When Mn3Ge (P63/mmc) is measured, the ordered moment is 2 μB (hexagonal, for Mn, neutron diffraction). LDA predicts that D019 Mn3Ge has a DOS within ~0.2 eV of E_F of 1.462 states/eV per atom, a spin polarization ratio near the Fermi energy of -17.23 % and a maximum local spin moment of 1.861 μ_B.

LDA predicts that TiIrRhSn (space group I-4m2) (remark: doubtful: the average over energy may be far from the value at the Fermi level itself, and can even change the other way) has a DOS within ~0.2 eV of E_F of 0.521 states/eV per atom and a ⟨v_F⟩ of 2.399 10⁵ m/s.

HISS predicts that RhV2C (space group R-3m) has a DOS within ~0.2 eV of E_F of 0.539 states/eV per atom and a ⟨v_F⟩ of 4.244 10⁵ m/s.

HSE06 predicts that RhIn2 (space group Fm-3m) (remark: doubtful) has a DOS within ~0.2 eV of E_F of 0.418 states/eV per atom.

LDA+SOC predicts that Hf3SSe4Te (space group P3m1) has a DOS within ~0.2 eV of E_F of 0.188 states/eV per atom.

r²SCAN gives CaLaPdCu (space group F-43m) a DOS within ~0.2 eV of E_F of 0.628 states/eV per atom, a ⟨v_F⟩ of 5.230 10⁵ m/s, a G_VRH of 23.69 GPa, a VRH-averaged elastic modulus E of 62.80 GPa, an elastic stiffness c11 of 93.75 GPa and an elastic stiffness c12 of 42.95 GPa.

r²SCAN gives A15 PtMo3 (space group Pm-3n) (remark: doubtful: the average over energy may be far from the value at the Fermi level itself, and can even change the other way) a DOS within ~0.2 eV of E_F of 1.027 states/eV per atom.

TPSS gives Ba3La (space group P4/mmm) (remark: doubtful) a DOS within ~0.2 eV of E_F of 1.305 states/eV per atom.

r²SCAN predicts that Co2CsP2 (space group I4/mmm) (uniaxially strained by +0.8% along [001]) has a DOS within ~0.2 eV of E_F of 0.433 states/eV per atom, an energy relative to the unstrained structure of 0.276 meV per atom and an axial stress under uniaxial loading (tensile positive) of 0.620 GPa.

HSE06 gives ZnCuZrHf (space group P4mm) a DOS within ~0.2 eV of E_F of 0.765 states/eV per atom and a ⟨v_F⟩ of 2.947 10⁵ m/s.

HSE06 gives Li4CuSi (space group P4/mmm) a DOS within ~0.2 eV of E_F of 0.251 states/eV per atom.

HSE03 gives ZnMo6Si (space group Pm-3) a DOS within ~0.2 eV of E_F of 0.367 states/eV per atom.

GGA-PBEsol gives D022 Pt3Ta a DOS within ~0.2 eV of E_F of 0.387 states/eV per atom, a ⟨v_F⟩ of 5.349 10⁵ m/s, a G_VRH of 126.2 GPa, a VRH-averaged elastic modulus E of 331.3 GPa, an elastic stiffness c11 of 406.8 GPa and an elastic stiffness c12 of 243.0 GPa.

GGA-PBEsol predicts that ScSbFe2O6 (space group R3) (remark: not the ground state) has a DOS within ~0.2 eV of E_F of 0.569 states/eV per atom, a spin polarization ratio near the Fermi energy of -99.17 % and a maximum local spin moment of 3.496 μ_B.

GGA-PBEsol gives MoAu3 (space group R-3m) (on the lattice of MoPd3) a DOS within ~0.2 eV of E_F of 0.589 states/eV per atom and a ⟨v_F⟩ of 5.725 10⁵ m/s.

WC gives NiVTi2 (space group P4/mmm) a DOS within ~0.2 eV of E_F of 1.141 states/eV per atom and a ⟨v_F⟩ of 2.959 10⁵ m/s.

rVV10 gives HfTiSe4 (space group P2/m) (at 2 GPa) a DOS within ~0.2 eV of E_F of 0.240 states/eV per atom.

SG4 gives K2LaRuO6 (space group Fm-3m) a DOS within ~0.2 eV of E_F of 0.455 states/eV per atom.

GGA-PBEsol predicts that VCoO3 (space group R-3) has a DOS within ~0.2 eV of E_F of 0.603 states/eV per atom, a spin polarization ratio near the Fermi energy of -99.92 % and a maximum local spin moment of 2.260 μ_B.

PBEsol+SOC gives Co2W (space group Fd-3m) a DOS within ~0.2 eV of E_F of 1.737 states/eV per atom, a maximum local spin moment of 0.414 μ_B and a largest magnitude of the atomic orbital moment μ_L of 0.039 μ_B.

GGA-PBEsol gives BaMgZnGa2 (space group I-4m2) (+1% uniaxial strain along [110]) a DOS within ~0.2 eV of E_F of 0.456 states/eV per atom, an energy relative to the unstrained structure of 0.512 meV per atom and an axial stress under uniaxial loading (tensile positive) of 0.652 GPa.

r2SCAN+rVV10 gives Ti3TaNi2 (space group Fmm2) (on the lattice of Zr3TaNi2) a DOS within ~0.2 eV of E_F of 1.345 states/eV per atom.

LDA gives A15 SnMo3 (biaxially strained by -3% in the (001) plane) a DOS within ~0.2 eV of E_F of 0.594 states/eV per atom.

r²SCAN gives Ga2ZnPtBa (space group I-4m2) a DOS within ~0.2 eV of E_F of 0.561 states/eV per atom, an intraband plasma frequency ω_p (isotropic average) of 4.725 eV, a Drude ħω_p (ab-plane component) of 4.986 eV, a c-axis Drude plasma frequency of 4.152 eV, a directionally averaged resistivity–mean free path product of 15.89 10⁻¹⁶ Ω m² and a bulk resistivity × MFP, basal plane of 13.78 10⁻¹⁶ Ω m².